Compound; Space group; Theory; Energy of formation [eV per atom]
Au₂Ta₃; I4/mmm; optB86b-vdW; -0.16